Computed values

| Compound | Symmetry | Case | Method | Result |
|---|---|---|---|---|
| ZnNi₂Si₂ | No. 164 | (011̄1) facet, NSP calculation | r2SCAN | surface formation energy 1.40 J/m2 |
| zirconium monogermanide (ZrGe) | No. 62 | (210) facet, slab: large | r2SCAN | E_ad of H using r²SCAN -0.11 eV; *OH adsorption energy ΔE from r2SCAN -1.14 eV; r2SCAN adsorption energy of H relative to that of OH 1.03 eV |
| AlInRh₂ | No. 123 | - | r2SCAN | shear elastic modulus 83 GPa; Young's modulus 218 GPa |
| HgLa₂O₄ | No. 12 | - | HSE06 | computed min. direct gap 3.99 eV; computed band gap including spin-orbit coupling 3.80 eV |
| Cd₃Hg₂SeS₄ | No. 119 | - | r2SCAN+rVV10 | total magnetic moment per atom 0.00 μB/atom |
| CrFe₈Li₁₆B₇O₃₂ | No. 5 | - | HSE06 | V/N 9.6 Å3/atom |
| AgPS₃ | No. 12 | point defect Pd_Ag | r2SCAN+rVV10, against HSE06's band edges | depth ΔE of the deepest defect level from the closer of E_c and E_v 0.98 eV; donor transition level below the conduction band minimum 1.36 eV; depth of the impurity acceptor level above the top of the valence band 1.90 eV |
| olivine-type Mg₂GeSe₄ | - | (121) facet | r2SCAN+rVV10 | surface formation energy 0.53 J/m2 |
| Cr4GeS8 | F-43m | - | r2SCAN | bulk modulus K 63 GPa |
| Ta₄Co₂Se₁₃ | No. 12 | - | r2SCAN+rVV10 | exfoliation energy per unit area 20.88 meV Å⁻² |
| InCu₂BSe₄ | No. 121 | - | HSE06 | computed band gap 0.83 eV |
| niobium arsenide (NbAs) | No. 109 | (001) facet, slab: large | RPBE | DFT-RPBE adsorption energy E_ads of O -2.005 eV |